Calculated properties

SiGe (space group P3m1) (+1% biaxial strain in the (10-10) plane) was studied in Tersoff (force field), where its lowest optical phonon frequency at Γ (imaginary shown as negative) equals 103.8 cm-1.

rutile tungsten(IV) oxide (space group P42/mnm) was studied in DFT-PBEsol, where its lowest optical phonon frequency at Γ (imaginary shown as negative) equals 137.1 cm-1.

Within PET-OMAD-S+D3(BJ) (machine-learned potential), rhombohedral RuZrN2 (space group R-3m) (biaxial ε_∥ = -2%, (0001) plane) is found to have a lowest optical phonon frequency at Γ (imaginary shown as negative) of 87.40 cm-1.

hexagonal-diamond germanium (+2.4% strain along [11-20], no Poisson relaxation) was studied in AM05, where its lowest optical phonon frequency at Γ (imaginary shown as negative) equals 51.91 cm-1.

ZrVIrSi2 (space group I-4m2) was studied in SevenNet-0 (machine-learned potential), where its lowest optical phonon frequency at Γ (imaginary shown as negative) equals 99.55 cm-1.

orthorhombic AlCuCoW (space group Pmm2) was studied in MACE-MPA-0 (machine-learned potential) (remark: doubtful: it relaxed to a cell whose proportions differ from the given one's by over 8%), where its lowest optical phonon frequency at Γ (imaginary shown as negative) equals 111.3 cm-1.

orthorhombic Al2GaInSb4 (space group Pmm2) (under 4 GPa pressure) was studied in PET-OMAD-S (machine-learned potential), where its lowest optical phonon frequency at Γ (imaginary shown as negative) equals 31.65 cm-1.

Within PET-OMat-S (machine-learned potential), cubic PtNi3 (space group Pm-3m) (in the unit cell of Ni3Fe) is found to have a lowest optical phonon frequency at Γ (imaginary shown as negative) of 184.3 cm-1.

Within rigid-ion Morse (force field), orthorhombic TiMgGeO5 (space group Amm2) is found to have a lowest optical phonon frequency at Γ (imaginary shown as negative) of 103.6 cm-1.

Within DFT-PBE, monoclinic FePd (iron palladium) (space group C2/m) is found to have a lowest optical phonon frequency at Γ (imaginary shown as negative) of 93.56 cm-1.

tetragonal PbSn2Si (space group P-4m2) was studied in DFT (LDA), where its lowest optical phonon frequency at Γ (imaginary shown as negative) equals 42.93 cm-1.

tetragonal Ni2CoFe2 (space group I4mm) was studied in MACE-MPA-0 (machine-learned potential), where its lowest optical phonon frequency at Γ (imaginary shown as negative) equals 111.1 cm-1.

Within PET-OMat-S (machine-learned potential), tetragonal LuTaO4 (lutetium orthotantalate) (space group P-4m2) (under 12 GPa pressure) is found to have a lowest optical phonon frequency at Γ (imaginary shown as negative) of -102.6 cm-1.

cubic AuPt3 (space group Pm-3m) (in the unit cell of Ni3Au) was studied in EAM (force field), where its lowest optical phonon frequency at Γ (imaginary shown as negative) equals 130.6 cm-1.

niccolite (nickel monoarsenide) (under 5 GPa pressure) was studied in PET-MAD-S 1.6 (machine-learned potential), where its lowest optical phonon frequency at Γ (imaginary shown as negative) equals 128.2 cm-1.

A two-dimensional structure of GaInSe2 was studied in DFT (LDA), where its lowest optical phonon frequency at Γ (imaginary shown as negative) equals 44.33 cm-1.

Within MACE-MPA-0 (machine-learned potential), Pb2TiSnO6 (space group I4mm) is found to have a lowest optical phonon frequency at Γ (imaginary shown as negative) of 31.23 cm-1.

tetragonal ZrGeO4 (zirconium orthogermanate) (space group P4/mmm) was studied in DFT-PBEsol, where its lowest optical phonon frequency at Γ (imaginary shown as negative) equals -595.4 cm-1.

triclinic NbLiOH3 (space group P-1) was studied in SevenNet-l3i5 (machine-learned potential), where its lowest optical phonon frequency at Γ (imaginary shown as negative) equals 19.03 cm-1.

CrFeSTe (space group P3m1) was studied in SevenNet-l3i5 (machine-learned potential) (remark: doubtful: it relaxed to a cell whose proportions differ from the given one's by over 8%), where its lowest optical phonon frequency at Γ (imaginary shown as negative) equals 116.7 cm-1.

Within DFT (LDA), trigonal In4TeSe2S (space group P3m1) is found to have a lowest optical phonon frequency at Γ (imaginary shown as negative) of 17.98 cm-1.

δ-tungsten mononitride (space group P-6m2) was studied in DFT-PBEsol, where its lowest optical phonon frequency at Γ (imaginary shown as negative) equals 480.5 cm-1.

hexagonal NbZrN2 (space group P-6m2) (biaxial ε_∥ = +3%, (0001) plane) was studied in DFT-PBE, where its lowest optical phonon frequency at Γ (imaginary shown as negative) equals 136.6 cm-1.

Within PET-MAD-S 1.6+D3(BJ) (machine-learned potential), rhombohedral Sb2Te3 (antimony tritelluride) (space group R-3m) (biaxial ε_∥ = -2%, (0001) plane) is found to have a lowest optical phonon frequency at Γ (imaginary shown as negative) of 53.69 cm-1.